r2SCAN+rVV10 run on cesium cadmium triiodide (C2/m) finished: electrons per atom (filled shells, Cs 5p) = 6.0, band centre from the valence band top (filled shells, Cs 5p) = -7.35 eV, electrons per atom (filled shells, Cd 4d) = 10, band centre from the valence band top (filled shells, Cd 4d) = -7.72 eV, electrons per atom (filled shells, I 5p) = 5.6, band centre from the valence band top (filled shells, I 5p) = -1.15 eV
r²SCAN run on Ga₄Fe₂Zr₃ (C2/m) finished: electrons per atom (filled shells, Zr 4d) = 3.1, band centre from the Fermi level (filled shells, Zr 4d) = -1.97 eV, electrons per atom (filled shells, Fe 3d) = 6.7, band centre from the Fermi level (filled shells, Fe 3d) = -2.45 eV, electrons per atom (filled shells, Ga 4s) = 1.1, band centre from the Fermi level (filled shells, Ga 4s) = -6.93 eV
r2SCAN+rVV10 run on Na3MnSn3Se8 (R-3m) finished: electrons per atom (filled shells, Mn 3d) = 5.3, band centre from the Fermi level (filled shells, Mn 3d) = -3.09 eV, electrons per atom (filled shells, Sn 5s) = 1.4, band centre from the Fermi level (filled shells, Sn 5s) = -7.82 eV, electrons per atom (filled shells, Sn 5p) = 2.0, electrons per atom (filled shells, Se 4p) = 4.7
r²SCAN run on PaPtMnO₆ (C2/c) finished: electrons per atom (filled shells, Mn 3d) = 4.9, band centre from the valence band top (filled shells, Mn 3d) = -3.19 eV, electrons per atom (filled shells, Pt 5d) = 7.6, band centre from the valence band top (filled shells, Pt 5d) = -4.68 eV, electrons per atom (filled shells, Pa 6d) = 1.5, band centre from the valence band top (filled shells, Pa 6d) = -4.81 eV
r²SCAN run on Sn₃RhY₃ (C2/m) finished: electrons per atom (filled shells, Y 4d) = 2.0, band centre from the Fermi level (filled shells, Y 4d) = -1.96 eV, electrons per atom (filled shells, Rh 4d) = 8.5, band centre from the Fermi level (filled shells, Rh 4d) = -2.35 eV, electrons per atom (filled shells, Sn 5s) = 1.3, band centre from the Fermi level (filled shells, Sn 5s) = -7.74 eV
r²SCAN run on InNiMg (Fddd) finished: electrons per atom (filled shells, Ni 3d) = 9.0, band centre from the Fermi level (filled shells, Ni 3d) = -1.74 eV, electrons per atom (filled shells, In 5s) = 1.3, band centre from the Fermi level (filled shells, In 5s) = -6.05 eV, electrons per atom (filled shells, In 5p) = 2.8, band centre from the Fermi level (filled shells, In 5p) = -3.47 eV
r²SCAN run on Ba2(HF2)(PF6)F2 (P-1) finished: electrons per atom (filled shells, F 2p) = 5.7, band centre from the valence band top (filled shells, F 2p) = -2.89 eV
r2SCAN+rVV10 run on C₂H₄N₈O₆ (P1̄) finished: electrons per atom (filled shells, N 2p) = 2.9, band centre from the valence band top (filled shells, N 2p) = -4.67 eV
r²SCAN run on Y2Sc3S6 (C2/m) finished: electrons per atom (filled shells, Y 4d) = 2.1, electrons per atom (filled shells, Sc 3d) = 1.8, electrons per atom (filled shells, S 3p) = 4.7, band centre from the Fermi level (filled shells, S 3p) = -4.86 eV
r²SCAN run on Rh2AgSn (Fm-3m) finished: electrons per atom (filled shells, Rh 4d) = 8.6, band centre from the Fermi level (filled shells, Rh 4d) = -2.04 eV, electrons per atom (filled shells, Ag 4d) = 9.8, band centre from the Fermi level (filled shells, Ag 4d) = -4.63 eV, electrons per atom (filled shells, Sn 5s) = 1.3, band centre from the Fermi level (filled shells, Sn 5s) = -8.21 eV
r²SCAN run on GaPt₃Y₂Si₄ (P4̄m2) finished: electrons per atom (filled shells, Ga 4p) = 2.3, band centre from the Fermi level (filled shells, Ga 4p) = -4.97 eV, electrons per atom (filled shells, Si 3p) = 2.9, band centre from the Fermi level (filled shells, Si 3p) = -4.41 eV
r²SCAN run on Co₄HoB₄ (P4₂/nmc) finished: electrons per atom (filled shells, Ho 5d) = 2.2, band centre from the Fermi level (filled shells, Ho 5d) = -3.87 eV, electrons per atom (filled shells, Co 3d) = 7.8, band centre from the Fermi level (filled shells, Co 3d) = -2.46 eV, electrons per atom (filled shells, B 2p) = 2.6, band centre from the Fermi level (filled shells, B 2p) = -4.60 eV
r²SCAN run on FeAcPH (P4/nmm) finished: electrons per atom (filled shells, Ac 6d) = 2.1, electrons per atom (filled shells, Ac 5f) = 0.5, band centre from the Fermi level (filled shells, Ac 5f) = -3.46 eV, electrons per atom (filled shells, Fe 3d) = 6.7, band centre from the Fermi level (filled shells, Fe 3d) = -2.90 eV, electrons per atom (filled shells, P 3p) = 3.9
r²SCAN run on RhPt4Cu4 (I4/mmm) finished: electrons per atom (filled shells, Rh 4d) = 8.4, band centre from the Fermi level (filled shells, Rh 4d) = -2.27 eV, electrons per atom (filled shells, Pt 5d) = 9.0, band centre from the Fermi level (filled shells, Pt 5d) = -3.32 eV, electrons per atom (filled shells, Cu 3d) = 9.7, band centre from the Fermi level (filled shells, Cu 3d) = -2.51 eV
r2SCAN+rVV10 run on C14H32Cl8Fe2N4O6 (P-1) finished: electrons per atom (filled shells, N 2p) = 3.3, band centre from the valence band top (filled shells, N 2p) = -7.51 eV, electrons per atom (filled shells, H 1s) = 0.6, band centre from the valence band top (filled shells, H 1s) = -5.89 eV, electrons per atom (filled shells, Fe 3d) = 5.8, band centre from the valence band top (filled shells, Fe 3d) = -4.06 eV
r²SCAN run on AuPt₄Ca₅ (P4/mmm) finished: electrons per atom (filled shells, Pt 5d) = 9.5, band centre from the Fermi level (filled shells, Pt 5d) = -2.61 eV, electrons per atom (filled shells, Au 5d) = 9.9, band centre from the Fermi level (filled shells, Au 5d) = -4.74 eV
r2SCAN+U run on In2CrF6 (P-1) finished: electrons per atom (filled shells, In 5s) = 0.8, band centre from the valence band top (filled shells, In 5s) = -5.45 eV, electrons per atom (filled shells, In 5p) = 0.8, band centre from the valence band top (filled shells, In 5p) = -5.16 eV, electrons per atom (filled shells, Cr 3d) = 4.3, band centre from the valence band top (filled shells, Cr 3d) = -1.43 eV
r2SCAN+U run on PuAuK₂O₆ (I4/mmm) finished: electrons per atom (filled shells, Pu 5f) = 4.8, band centre from the valence band top (filled shells, Pu 5f) = -2.52 eV, electrons per atom (filled shells, O 2p) = 4.6, band centre from the valence band top (filled shells, O 2p) = -2.77 eV
r²SCAN run on Al₂Pt₈Ge (C2/m) finished: electrons per atom (filled shells, Ge 4p) = 2.8, band centre from the Fermi level (filled shells, Ge 4p) = -5.17 eV
r2SCAN+rVV10 run on Fr2EuBr4 (I4/mmm) finished: electrons per atom (filled shells, Eu 5d) = 1.2, electrons per atom (filled shells, Eu 4f) = 7.0, band centre from the valence band top (filled shells, Eu 4f) = -0.09 eV, electrons per atom (filled shells, Br 4p) = 5.6, band centre from the valence band top (filled shells, Br 4p) = -4.52 eV
r²SCAN run on SnRbF₅ (C2/c) finished: electrons per atom (filled shells, Rb 4p) = 6.0, band centre from the valence band top (filled shells, Rb 4p) = -6.07 eV, electrons per atom (filled shells, Sn 5s) = 0.5, band centre from the valence band top (filled shells, Sn 5s) = -5.24 eV, electrons per atom (filled shells, Sn 5p) = 0.6, band centre from the valence band top (filled shells, Sn 5p) = -2.78 eV
r²SCAN run on AgCrGeSe3 (Cmcm) finished: electrons per atom (filled shells, Ag 4d) = 9.8, band centre from the valence band top (filled shells, Ag 4d) = -4.00 eV, electrons per atom (filled shells, Cr 3d) = 4.7, band centre from the valence band top (filled shells, Cr 3d) = -2.12 eV, electrons per atom (filled shells, Ge 4s) = 1.7, band centre from the valence band top (filled shells, Ge 4s) = -7.28 eV
r2SCAN+U+rVV10 run on CrCaTlCl₆ (P3̄1c) finished: electrons per atom (filled shells, Tl 6s) = 2.0, band centre from the valence band top (filled shells, Tl 6s) = -2.86 eV, electrons per atom (filled shells, Tl 6p) = 0.7, electrons per atom (filled shells, Cr 3d) = 4.4, band centre from the valence band top (filled shells, Cr 3d) = -2.46 eV, electrons per atom (filled shells, Cl 3p) = 5.5
r2SCAN+rVV10 run on Pb2SnGeS5 (Cmc21) finished: electrons per atom (filled shells, Ge 4s) = 1.3, band centre from the Fermi level (filled shells, Ge 4s) = -10.55 eV, electrons per atom (filled shells, Ge 4p) = 2.2, electrons per atom (filled shells, S 3p) = 4.6, band centre from the Fermi level (filled shells, S 3p) = -3.03 eV